compound & symmetry & system & functional & density of states within about 0.4 eV of the Fermi energy [states/eV per atom] \\
\hline
Hf3Ge2 & P4/mbm & Cr substituting for Ge, 1 in 12 & r2SCAN+rVV10 & 0.613 \\
triclinic C3GeSi3Sn & P1 & - & LDA & 0.129 \\